Simulation summary

When C on O's site with added H near the interface of amorphous SiO$_2$ on amorphous InGaZnO$_4$ (model 2) (z = 1.7 Å into amorphous SiO$_2$, with z = 0 at interface 1) is calculated with HISS (remark: one site in one model; shallow levels aren't counted; the passivant doesn't stay bonded at the defect; a nearby site is lower; a lower state of another sort isn't counted; includes a wider rearrangement of the stack; a more oxidized form may be more stable), the stable charge with the Fermi level at the VBM of amorphous InGaZnO4 is 5 e. When C replacing O near the interface of an amorphous HfO$_2$ layer on amorphous InGaZnO$_4$ (z = 0.9 Å into amorphous InGaZnO$_4$, with z = 0 at interface 1) is calculated with HISS (remark: one site in one model; shallow levels aren't counted; includes a wider rearrangement of the stack; its depth differs with its charge), the stable charge with the Fermi level at the VBM of amorphous InGaZnO4 is 6 e and the stable charge with the Fermi level at the CBM of amorphous InGaZnO4 is 4 e.